bromargyrite (AgBr): theory against experiment

Grüneisen parameter at 300 K
- measured: 2.05 (298 K)
- measured: 2.1 (from thermal expansion, compressibility and heat capacity)
- measured: 2.28 (expansion)
- measured: 2.354 (rock salt, 298 K)
- calculated, LDA: 2.307
- calculated, PET-OMAD-S (machine-learned potential): 2.302
- calculated, r2SCAN: 2.432
- calculated, PBEsol: 2.484

Bulk modulus
- measured: 40.8 GPa (single crystal, 298 K, from single-crystal elastic constants)
- measured: 40.6 GPa
- measured: 40.7 GPa (298 K, adiabatic)
- calculated, PBEsol+D3(BJ): 60.97 GPa
- calculated, MACE-MPA-0 (machine-learned potential): 41.69 GPa
- calculated, LDA: 63.3 GPa
- calculated, r2SCAN+D3: 48.9 GPa
- calculated, vdW-DF-cx: 49.7 GPa
- calculated, rev-vdW-DF2: 45.8 GPa
- calculated, PET-OMAD-S (machine-learned potential): 50.72 GPa
- calculated, PBE0: 39.4 GPa
- calculated, HSE06: 38 GPa
- calculated, PBEsol: 52.5 GPa
- calculated, BEEF-vdW: 33.3 GPa
- calculated, MS2: 44.6 GPa
- calculated, HSEsol: 48.6 GPa
- calculated, PBE: 38.9 GPa

Cohesive energy
- measured: 119 kcal/mol, or 2.58 eV per atom (six-coordinate structure)
- calculated, AFQMC, on the r2SCAN structure: 2.65 eV/atom
- calculated, r2SCAN: 2.56 eV/atom
- calculated, RPA, on the r2SCAN structure: 2.41 eV/atom
- calculated, AFQMC on cohesion (with the RPA's size correction): 2.64 eV/atom
- calculated, diffusion Monte Carlo on cohesion (with LDA's fixed nodes): 2.47 eV/atom
- calculated, diffusion Monte Carlo, on the r2SCAN structure: 2.58 eV/atom
- calculated, r2SCAN+rVV10: 2.76 eV/atom

Formation energy
- measured: -100 kJ/mol, or -0.518 eV/atom (formation enthalpy, 298 K)
- calculated, rVV10: -0.336 eV/atom
- calculated, LDA: -0.506 eV/atom
- calculated, AM05: -0.234 eV/atom
- calculated, SCAN: -0.399 eV/atom
- calculated, PBEsol: -0.383 eV/atom
- calculated, r2SCAN: -0.456 eV/atom
- calculated, HSE06: -0.487 eV/atom
- calculated, PET-MAD-S 1.6 (machine-learned potential): -0.541 eV/atom
- calculated, PBE0: -0.499 eV/atom
- calculated, MS2: -0.286 eV/atom
- calculated, HSEsol: -0.454 eV/atom
- calculated, r2SCAN+rVV10: -0.436 eV/atom
- calculated, PBE: -0.384 eV/atom
- calculated, optB88-vdW: -0.343 eV/atom